polar Pca2₁ HfO2 containing La on 6.25% of cation sites together with compensating O-site vacancies on 1.56% of O sites, in-plane lattice fixed to the polar phase's (111) plane at +1% biaxial strain, most stable orientation of this phase, one Hf30La2O63 special quasirandom structure
functional: LDA
remark: not checked against measurements
film energy relative to the polar orthorhombic phase (Pca2_1) film: 0.0 meV per formula unit